{"formula": "(La,Si):ZrO2, tetragonal P42/nmc, 12.5% La plus 6.25% Si cation-site substitution with compensating vacancies on 3.12% of O sites", "case": "stress-free, one quasi-random Zr26La4Si2O62 cell", "xc": "r²SCAN+rVV10", "remark": "this method missed its lab check; the tetragonal cell is distorted, and is tetragonal only on average", "⟨ε^S⟩, static relative permittivity": 27.5, "lowest principal clamped static permittivity ε^S": 25.4, "middle principal static relative permittivity at fixed strain": 27.2, "maximum principal value of the clamped static dielectric tensor (constant strain)": 29.9}
{"formula": "BCl3/H/Si0.5Ge0.5(100)-(2×1) with 1 ML H, i.e. one H per surface dimer atom", "case": "coverage 0.82 per nm², intact", "xc": "RPBE-D3//r²SCAN+rVV10", "remark": "not checked against measurements; one random arrangement of the alloy", "electronic adsorption energy ΔE_ads, exothermic negative [eV]": -0.28}
{"formula": "clean amorphous InGaZnO4 with adsorbed CF4", "case": "coverage 0.86 per nm², intact", "xc": "r²SCAN+rVV10", "remark": "not checked against measurements; one small patch, and a learned potential made the glass", "electronic adsorption energy ΔE_ads, exothermic negative [eV]": -0.48}
{"formula": "beta-Ga2O3", "case": "v_Ga–Zn_Ga complex, in the lowest form on its migration path", "xc": "PBEsol", "remark": "the pair may not be bound; a rival form or path lies close; not checked against measurements", "lowest of the three principal elastic dipole components, charge -4, Fermi level pinned to the VBM (positive = lattice dilation) [eV]": 1.9, "intermediate principal value of the elastic dipole tensor (positive = expansive) for charge state -4, Fermi level at the VBM [eV]": 10.5, "largest principal value of the elastic dipole tensor in charge state -4 with the Fermi level at the VBM (positive for lattice expansion) [eV]": 14.6}
{"formula": "gaseous Zn(C9H16NO2)2 (C9H16NO2 has SMILES CCOC([O-])=CC(C)=NC(C)C)", "case": "from the crystal with space group P21/c, 4 formula units per primitive cell", "xc": "rev-vdW-DF2", "permanent dipole moment [D]": 1.10, "⟨Zn–O⟩ [Å]": 1.991, "⟨Zn–N⟩ [Å]": 1.966}
{"formula": "the reaction AlH(acac)* → AlH* + acac* on Al/Ni-terminated NiAl(110)", "case": "acac: acetylacetonate", "xc": "rev-vdW-DF2", "remark": "this method puts whole depositions too far uphill", "reaction energy with each species adsorbed separately [eV]": 1.14}
{"formula": "the gas-phase dissociative electron attachment e⁻ + MgCl(OEt) → Mg(OEt)⁻ + Cl", "xc": "ωB97M-V//ωB97X-D3(BJ)", "remark": "not checked against measurements", "thermodynamic threshold (T = 0 K) [eV]": 3.60}
{"formula": "amorphous Al2O3 with 7.2 OH per 100 Å² of surface", "case": "reaction O-H* + EtI → O-C2H5* + HI (EtI = iodoethane), 1.11 nm² cell", "xc": "optB88-vdW//r²SCAN+rVV10", "remark": "r2SCAN+rVV10 missed its lab check on barriers; one patch of a glass that a learned potential made; other bonds change too; the slab has a lower form", "transition-state energy relative to the adsorbed state [eV]": 0.89, "apparent activation energy relative to the separated reactants [eV]": 0.13, "largest Ea from a path minimum [eV]": 0.92}
{"formula": "Y-doped layered hexagonal Al0.67Sc0.33N (8.33% of cation sites, layers held flat)", "case": "clamped to the wurtzite phase's (0001) plane at +1% biaxial strain, one quasi-random Al28Sc16Y4N48 cell", "xc": "PBEsol", "remark": "not checked against measurements", "total energy relative to the wurtzite-structure film [meV per formula unit]": 126.3}
{"formula": "beta-NbPd3", "case": "r2SCAN structure, axes c < a < b", "xc": "r²SCAN + spin-orbit coupling", "resistivity–mean free path product for transport along a, constant-λ approximation [×10⁻¹⁶ Ω m²]": 9.82, "ρλ along the b axis at constant λ [×10⁻¹⁶ Ω m²]": 61.2, "resistivity–mean free path product for transport along c, constant-λ approximation [×10⁻¹⁶ Ω m²]": 33.3, "ρ0λ from the directionally averaged conductivity in the constant-mean-free-path approximation [×10⁻¹⁶ Ω m²]": 20.3}
{"formula": "the first intermediate in the aqueous cleavage of the Si-N bond of Si(NHSiH3)2(NH2)-NHSiH3 (a cluster model of silicon nitride) by H3PO4", "case": "3 further explicit waters, etchant at 1 mol/L, associative path; at this point: adduct", "xc": "ωB97M-V/SMD//B3LYP-D4", "WBI of the Si–N bond to the leaving group": 0.67, "IAO charge on the central Si atom [e]": 1.71, "leaving-nitrogen IAO charge [e]": -1.15, "WBI of the newly formed Si–O bond": 0.46}
{"formula": "Ru", "sg": "Fm-3m", "case": "interstitial O at the intrinsic stacking fault on (111), relative to its lowest site in the bulk", "xc": "RPBE on rescaled r²SCAN geometries (VASP)", "remark": "not checked against measurements", "relative energy of the site adjacent to 4 ruthenium atoms at a distance of 2.7 Å from the middle of the fault [eV]": 0.350, "relative energy of the site adjacent to 4 ruthenium atoms at a distance of 4.8 Å from the middle of the fault [eV]": 0.107}
{"formula": "interstitial Ir in amorphous TiSi", "case": "relaxed from the largest voids, mean over sites", "xc": "RPBE on r²SCAN geometries", "remark": "not checked against measurements; a learned potential made the glass", "solution energy with bulk iridium as the reference state [eV]": -1.34}
{"formula": "substitutional N on the O site in amorphous In-Zn-O (In:Zn = 1:2)", "case": "at an O site originally bonded to Zn at 2.02 Å, Zn at 2.04 Å, In at 2.09 Å, In at 2.16 Å", "xc": "HSE06 (relaxed in HSE06)", "remark": "a learned potential made the glass; not checked against measurements, and a related check on crystals missed; one site in one model", "(+/0) donor level below the conduction band [eV]": 0.36, "(0/-) acceptor level below the conduction band [eV]": 0.54, "(+/-) transition level above the valence band [eV]": 1.68, "(+/0) donor level above the valence band [eV]": 1.77, "(0/-) acceptor level above the valence band [eV]": 1.59}
{"formula": "CHNH2 adsorbed on RhAl(110) exposing both Al and Rh atoms", "xc": "rev-vdW-DF2", "shortest C–Rh bond length between adsorbate and surface [Å]": 1.98, "length of the C–H bond in the adsorbed state [Å]": 1.10, "length of the C–N bond in the adsorbed state [Å]": 1.32, "length of the longest N-H bond within the adsorbed species [Å]": 1.03}
{"formula": "pristine (-111) facet of m-ZrO2", "case": "Cl atom (bonded to Hf, and to Zr of the surface; one of 2 alike) of intact adsorbed HfCl4, coverage 0.75 per nm²", "xc": "r²SCAN ΔSCF on r²SCAN+rVV10 geometries", "remark": "not checked against measurements; partly dissociated, with a bond stretched by over 18%", "Cl 2p3/2 XPS chemical shift referenced to the Cl atom bonded to Hf in the free HfCl4 molecule [eV]": -2.57, "initial-state contribution to the chlorine 2p3/2 chemical shift from chlorine bonded to hafnium in HfCl4 vapour [eV]": -1.28, "electronic relaxation part of the chlorine 2p3/2 XPS shift, referenced to Cl attached to Hf in HfCl4 vapour [eV]": -1.29}
{"formula": "gas-phase addition Mo((CH3)3CN)2(N(CH3)2)2 + H2 → MoH((CH3)3CNH)((CH3)3CN)(N(CH3)2)2", "xc": "PW6B95-D3(BJ)//ωB97X-D3(BJ)", "remark": "not checked against measurements", "activation enthalpy ΔH‡ at 298 K for the singlet pathway from isolated reactants [kJ/mol]": 155.8}
{"formula": "an isolated pair of neutral F and Sn atoms", "case": "lowest electronic state found, relative to the separate atoms", "xc": "scalar-relativistic r²SCAN", "remark": "not checked against measurements", "interaction energy ΔE_int at 1.1 Å [eV]": 43.21, "interaction energy ΔE_int at 1.2 Å [eV]": 23.78, "interaction energy ΔE_int at 1.3 Å [eV]": 11.69, "interaction energy ΔE_int at 1.4 Å [eV]": 4.307, "interaction energy ΔE_int at 1.5 Å [eV]": -0.103, "interaction energy ΔE_int at 1.6 Å [eV]": -2.662}
{"formula": "free-standing (112) slab of tetragonal (P42/nmc) HfO2 with 4 cation layers", "case": "indexed on a 3.6 × 3.6 × 5.2 Å cell, bare", "xc": "HSE06 on r²SCAN+rVV10 geometries", "remark": "not checked against measurements; the film left that phase as it relaxed, and what it became depends on the search", "surface excess energy per unit area relative to the parent crystal, averaged over both sides [J/m^2]": 1.351, "relative energy with the bulk monoclinic (P21/c) phase set to zero [meV per cation]": 921.1, "magnitude of the vacuum potential step across the slab [eV]": 0.00}
{"formula": "diamond (C)", "case": "La_C center, charge +1, no free-carrier scattering, 1e20 defects/cm³", "xc": "r²SCAN + T-matrix and Boltzmann transport", "remark": "this method missed its lab check on dopants that give free carriers", "lattice contribution to thermal conductivity at 300 K including boundary scattering with Lb = 20 nm [W m-1 K-1]": 56.9, "lattice contribution to thermal conductivity at 300 K including boundary scattering with Lb = 100 nm [W m-1 K-1]": 137, "lattice contribution to thermal conductivity at 300 K including boundary scattering with Lb = 1000 nm [W m-1 K-1]": 226}
{"formula": "bixbyite In2O3", "case": "Ni_In center, on the In site with 6 O neighbours at a mean 2.18 Å, net spin 1 μB at charge 0 and 2 μB at charge -1", "xc": "HSE06", "remark": "the host also self-traps holes; such energies were too low in their lab check", "vertical transition energy for radiative hole capture, initial charge state -1 [eV]": 0.48}
{"formula": "amorphous TiO2 with 4.1 OH per 100 Å² of surface", "case": "reaction [C5H5N]H* + Hf(NMe2)4 → [C5H5N]Hf(NMe2)3* + HNMe2 (Hf(NMe2)4 = tetrakis(dimethylamido)hafnium) at a full inhibitor layer of pyridine (bound by pyridine + H* → C5H6N*; 1.4 per nm²), 1.46 nm² cell", "xc": "optB88-vdW//r²SCAN+rVV10", "remark": "not checked against measurements; one patch of a glass that a learned potential made; the reference layer relaxed to a lower form", "reaction energy to the adsorbed products, relative to the separated reactants [eV]": -1.93, "reaction energy from the separated reactants to the separated products [eV]": -1.46}
{"formula": "the reaction SiBr2N(CH3)2* → SiBrN(CH3)2* + Br* on Si-terminated tetragonal WSi2(112)", "xc": "harmonic transition-state theory on rev-vdW-DF2", "remark": "this method missed its lab check on barriers", "log10 of the forward rate constant in s⁻¹ at 200 °C": 11.5, "log10 of the forward rate constant in s⁻¹ at 300 °C": 11.7, "log10 of the forward rate constant in s⁻¹ at 400 °C": 11.8, "log10 of the backward rate constant in site⁻¹ s⁻¹ at 300 °C and unit coverages": 9.6}
{"formula": "gas-phase reaction WCl5 + Si(OCH3)(OSiH3)3 → W(CH3O)Cl4 + SiCl(OSiH3)3", "case": "second reactant: a molecular model of a methoxy group; surface modeled: silica", "xc": "transition-state theory with Eckart tunneling on r²SCAN-D4//ωB97X-D3(BJ)", "remark": "not checked against measurements; strong spin-orbit coupling is left out", "log₁₀ of the rate coefficient in cm³ molecule⁻¹ s⁻¹ at 100 °C in the high-pressure limit": -22.2, "log₁₀ of the rate coefficient in cm³ molecule⁻¹ s⁻¹ at 200 °C in the high-pressure limit": -21.2, "log₁₀ of the rate coefficient in cm³ molecule⁻¹ s⁻¹ at 300 °C in the high-pressure limit": -20.5, "log₁₀ of the rate coefficient in cm³ molecule⁻¹ s⁻¹ at 400 °C in the high-pressure limit": -20.0}